{"formula": "zirconium titanate(001) slab", "sg": "I41/a", "case": "film thickness 7.8 Å", "xc": "PBE", "remark": "doubtful: it includes the strain energy of another functional's geometry", "surface energy [J/m²]": 0.74}
{"formula": "AlIn2P3(010) slab", "sg": "Cc", "case": "film thickness 10.5 Å", "xc": "r²SCAN", "surface energy [J/m²]": 0.72}
{"formula": "BCMg(11-20) slab", "sg": "P-6m2", "case": "film thickness 7.1 Å", "xc": "PBE", "remark": "doubtful: it includes the strain energy of another functional's geometry", "surface energy [J/m²]": 1.44}
{"formula": "TiMoN2", "sg": "P-3m1", "case": "(10-10) surface, 7.4 Å film", "xc": "PET-OMAD-S (machine-learned potential)", "surface energy [J/m²]": 2.02}
{"formula": "Ag3Pt", "sg": "Pm-3m", "case": "(111) surface, 6.9 Å film", "xc": "PBE", "remark": "doubtful: it includes the strain energy of another functional's geometry", "surface energy [J/m²]": 0.84}
{"formula": "AlAs2In2Sb(100) slab", "sg": "Imm2", "case": "film thickness 8.7 Å", "xc": "LDA", "remark": "doubtful: it includes the strain energy of another functional's geometry", "surface energy [J/m²]": 0.64}
{"formula": "AuNiSn8(010) slab", "sg": "C222", "case": "film thickness 11.6 Å", "xc": "SevenNet-0 (machine-learned potential)", "surface energy [J/m²]": 0.15}
{"formula": "FeTi(110) slab", "sg": "Pm-3m", "case": "film thickness 4.1 Å", "xc": "r²SCAN", "surface energy [J/m²]": 2.80}
{"formula": "B2 muriate of potash(110) slab", "sg": "Pm-3m", "case": "film thickness 13.2 Å", "xc": "PET-OMAD-S (machine-learned potential)", "surface energy [J/m²]": 0.20, "experimental value": "KCl (Fm-3m): surface energy = 0.11 J/m² (298 K)"}
{"formula": "CsCl-type ruthenium monoaluminide(110) slab", "case": "film thickness 10.5 Å", "xc": "WC", "remark": "doubtful: it includes the strain energy of another functional's geometry", "surface energy [J/m²]": 2.51}
{"formula": "Fe2LaSi2(100) slab", "sg": "I4/mmm", "case": "film thickness 4.1 Å", "xc": "PBE", "remark": "doubtful", "surface energy [J/m²]": 1.85}
{"formula": "Al6Co(001) slab", "sg": "Immm", "case": "film thickness 9.8 Å", "xc": "PET-OMat-S (machine-learned potential)", "surface energy [J/m²]": 0.81}
{"formula": "LaY3O6", "sg": "P3m1", "case": "(11-20) surface, 7.4 Å film", "xc": "r²SCAN", "surface energy [J/m²]": 1.33}
{"formula": "Mo2Re(001) slab", "sg": "Fmmm", "case": "film thickness 19.9 Å", "xc": "PBEsol", "surface energy [J/m²]": 3.23}
{"formula": "AlGaTi2(110) slab", "sg": "Pmmm", "case": "film thickness 4.6 Å", "xc": "PBE", "surface energy [J/m²]": 1.67}
{"formula": "NbSi4Ti(110) slab", "sg": "F222", "case": "film thickness 6.3 Å", "xc": "LDA", "remark": "doubtful: it includes the strain energy of another functional's geometry", "surface energy [J/m²]": 2.69}